crystal, space group, functional, direction-averaged linear expansion coefficient αL(300 K) computed with the r2SCAN functional [ppm/K], r2SCAN-calculated mean Grüneisen constant at 300 K, thermal pressure coefficient αK_T at 300 K calculated with r²SCAN [MPa/K]
Ag4Zn, P213, "r²SCAN, quasi-harmonic to first order", 21.1, 2.60, 6.27